Calculated properties

r²SCAN run on Al2Hf6Ni(21-31) slab (P-62m), spin-unpolarized finished: surface formation energy = 2.15 J/m^2
r²SCAN run on IrSr3 (Cmcm) finished: modulus of elasticity in shear = 13 GPa, E = 32 GPa
r2SCAN+rVV10 run on Cd2SnSiP4 (I-4) finished: total magnetic moment per atom = 0.00 μ_B/atom
r2SCAN+rVV10 run on Cu2O2Pb(111) slab (C2/c) finished: surface formation energy = 0.67 J/m^2
r2SCAN+rVV10 run on ordered Hf0.5Ti0.5Se2 (P2/m) finished: bulk modulus B = 36 GPa
a fit to the RPA's screening (on r2SCAN's bands) run on ordered Mg0.25Cd0.25Zn0.5Te (I-42m) finished: reciprocal screening length = 1.13 Å⁻¹
r2SCAN+rVV10 run on AsMgPSn (I2_12_12_1) finished: V/N = 26.0 A^3/atom
Boltzmann equation in the hybrid HSE06 run on Cr5O16P4 (P-1) (remark: without scattering by spins) finished: highest-to-lowest directional ratio of lattice thermal conductivity κ_l at room temperature obtained by solving the BTE with HSE06 = 1.41, HSE06-BTE phonon thermal conductivity at room temperature, minimised over all directions = 3.33 W/mK, directionally averaged HSE06 κ_L at room temperature = 4.09 W/mK
r²SCAN run on TiTaC2 (R-3m) finished: bulk modulus B = 298 GPa
G0W0@r2SCAN run on CHf2P (P6_3/mmc) finished: excited-electron lifetime at 2 eV from one-shot GW = 10.9 fs, electron IMFP at 2 eV (G0W0) = 7.1 nm, electron IMFP at 5 eV (G0W0) = 1.2 nm, quasihole lifetime at 2 eV from one-shot GW = 13.6 fs, G0W0 hole inelastic mean free path at 2 eV = 7.2 nm
HSE run on AlCdSbTe (Pmn2_1) finished: calculated min. direct gap = 1.75 eV, calculated energy gap including spin-orbit interaction = 1.53 eV, crystallographic density D_x = 5.04 g/cm3, energy relative to the most stable decomposition products = 11 meV atom⁻¹
r2SCAN+rVV10 run on AsSb3Te6(20-3) slab (P2_1/m) finished: surface formation energy = 0.22 J/m^2
Boltzmann equation in the hybrid HSE06 run on ordered MgSnAs0.5P1.5 (C2), temperature: 300 finished: mean phonon thermal conductivity at room temperature from Boltzmann transport with the HSE06 hybrid functional = 15.53 W/mK, HSE06-BTE phonon thermal conductivity at room temperature, minimised over all directions = 13.88 W/mK, highest-to-lowest directional ratio of lattice thermal conductivity κ_l at room temperature obtained by solving the BTE with HSE06 = 1.27, mean frequency-normalised phonon linewidth at room temperature from HSE06 Boltzmann transport = 0.77 %, κ_C/(κ_P + κ_C) at room temperature (phonon BTE, HSE06) = 0.45 %
Boltzmann equation in the hybrid HSE06 run on B3Ca4LiN6 (Im-3m) finished: mean frequency-normalised phonon linewidth at room temperature from HSE06 Boltzmann transport = 2.59 %
r2SCAN+rVV10 run on Sr2Au2Sn (P4/mbm) finished: bulk modulus B = 51 GPa
a learned potential, harmonic, on a structure that the potential relaxed and DFT didn't run on La4Ga2Sn5 (P2/m) finished: lowest zone-center optical phonon frequency (MLIP, imaginary shown as negative) = 28 cm-1, highest Γ-point phonon frequency without LO-TO splitting (machine-learning potential) = 231 cm-1, lowest phonon frequency at cell-doubling wavevectors from a machine-learning potential (negative if imaginary) = 11 cm-1, largest imaginary phonon frequency from a machine-learning potential (given as negative, 0 if none) = 0 cm-1, phonon ω_max (MLIP) = 232 cm-1, average vibrational frequency calculated with a machine-learned force field = 112 cm-1
r²SCAN run on BaGe3Na3 (P6_3/m) finished: modulus of elasticity in shear = 17 GPa, E = 41 GPa
r2SCAN+rVV10 run on RbAuSe (Cmcm) finished: total magnetic moment per atom = 0.00 μ_B/atom
r2SCANh run on Cu2HgGeSeS3 (Cm) finished: calculated min. direct gap = 0.85 eV, calculated energy gap including spin-orbit interaction = 0.85 eV, crystallographic density D_x = 5.79 g/cm3, energy relative to the most stable decomposition products = 13 meV atom⁻¹
r²SCAN run on Co3Ni2Y(11-21) slab (P6/mmm) finished: workfunction = 4.03 eV
PBE0 run on orthorhombic perovskite NaO3Ta (Pnma) finished: total magnetic moment per atom = 0.00 μ_B/atom
r2SCAN with the coupling to phonons run on OsTm3 (Pnma) finished: electronic heat capacity coefficient γ_el (r2SCAN functional) = 8.32 mJ/(mol K²)
r²SCAN run on Sc5HfN5 (C2/m) finished: formation energy = -1.98 eV/atom
r2SCAN+rVV10 run on Bi4Si3O12 (I-43d) finished: total magnetic moment per atom = 0.00 μ_B/atom
HSE run on O8SrThV2 (I-4m2) finished: formation energy = -3.09 eV/atom
vdW-DF-cx run on SbSe6Te2 (C2/m) finished: formation energy = -0.06 eV/atom
r²SCAN run on ZrNi4Zn (F-43m) finished: crystallographic density D_x = 8.60 g/cm3, energy relative to the most stable decomposition products = -21 meV atom⁻¹, crystal binding energy relative to isolated atoms = 4.70 eV/atom, Fermi-level density of states = 0.57 per eV per atom
r²SCAN run on Al2Bi6Ca5 (Pbam) finished: crystallographic density D_x = 6.20 g/cm3, energy relative to the most stable decomposition products = -4 meV atom⁻¹, crystal binding energy relative to isolated atoms = 3.16 eV/atom, Fermi-level density of states = 0.18 per eV per atom
Boltzmann equation in the hybrid HSE06, with Zn's mass set to 24.3 run on Zn2PN3 (Cmc21), temperature: 300, mass of: Zn, mass: 24.3 finished: relative coherence contribution to the lattice thermal conductivity at room temperature (BTE, HSE06, mass of one element modified) = 0.75 %, 4ph share of the total scattering rate of heat-carrying phonons at room temperature (HSE06 phonon BTE, mass substitution on one element) = 3.2 %, Λ_50% of κ_L accumulation (300 K, BTE, HSE06, one element's mass changed) = 199.1 nm, a-axis lattice thermal conductivity at room temperature (BTE, HSE06, atomic mass of one element modified) = 38.75 W/mK, BTE-calculated LTC along the b axis at room temperature using the HSE06 hybrid functional with one element assigned a different mass = 39.11 W/mK, lattice thermal conductivity along the c axis at room temperature (BTE, HSE06) with the atomic mass of one element altered = 47.56 W/mK
r²SCAN run on Ca2HoTaO6 (P21/c), (11-1) surface finished: surface formation energy = 1.32 J/m^2
HSE06 with spin-orbit coupling run on AgCuInGaTe4 (I-4) finished: calculated bandgap = 0.87 eV
r2SCAN+rVV10 run on SrSn3Te4 (Pm) finished: V/N = 32.9 A^3/atom